Computed values

formula, system, method, remark, result
adlayer of RuCp on Al/Ru-terminated RuAl(110), supercell area of 1.77 nm², optB88-vdW//rev-vdW-DF2, not checked against measurements, "average formation energy per adsorbate at a coverage of 3.9 nm⁻², relative to bulk Ru and gas-phase CH4 and H2 5.23 eV"
"(0001) facet of Ti5Si3, Si/Ti-terminated, with adsorbed SiF", supercell area of 1.44 nm², r²SCAN+rVV10//rev-vdW-DF2, "not checked against measurements; run without spin, with rev-vdW-DF2's change with spin added; the program warned about an electronic state", "adsorbate formation energy, averaged over all adsorbates at 0.7/nm², with respect to HF(g), SiH4(g) and H2(g) -1.83 eV; adsorbate formation energy, averaged over all adsorbates at 4.2/nm², with respect to HF(g), SiH4(g) and H2(g) -2.06 eV; adsorbate formation energy, averaged over all adsorbates at 5.6/nm², with respect to HF(g), SiH4(g) and H2(g) -1.95 eV; adsorbate formation energy, averaged over all adsorbates at 6.3/nm², with respect to HF(g), SiH4(g) and H2(g) -1.91 eV; adsorbate formation energy, averaged over all adsorbates at 8.3/nm², with respect to HF(g), SiH4(g) and H2(g) -1.65 eV"
an adlayer of Cp on Rh(100), 1.82 nm² cell, r²SCAN+rVV10//rev-vdW-DF2, not checked against measurements, mean energy of formation per adsorbate from CH4(g) and H2(g) at 0.6 per nm² 3.53 eV; mean energy of formation per adsorbate from CH4(g) and H2(g) at 1.1 per nm² 3.55 eV; mean energy of formation per adsorbate from CH4(g) and H2(g) at 1.7 per nm² 3.59 eV; mean energy of formation per adsorbate from CH4(g) and H2(g) at 2.2 per nm² 3.63 eV; mean energy of formation per adsorbate from CH4(g) and H2(g) at 2.8 per nm² 3.68 eV; mean energy of formation per adsorbate from CH4(g) and H2(g) at 3.3 per nm² 4.17 eV
adlayer of hfac on Ir(100), "1.86 nm² cell, hfac: hexafluoroacetylacetonate", RPBE//rev-vdW-DF2, "not checked against measurements; a forced packing, past saturation", "mean formation energy per adsorbate at 3.2 per nm², referenced to H2O(g), CH4(g), HF(g) and H2(g) 12.70 eV; mean formation energy per adsorbate at 3.8 per nm², referenced to H2O(g), CH4(g), HF(g) and H2(g) 13.74 eV"
adlayer of atomic Cu on Al/Cu-terminated θ-CuAl2(101), supercell area of 1.41 nm², optB88-vdW//rev-vdW-DF2, not checked against measurements; the surface itself rearranges; lies above a mixture of thinner and denser layers in rev-vdW-DF2, "mean formation energy per adsorbate at 4.3 per nm², against Cu(s) -0.04 eV"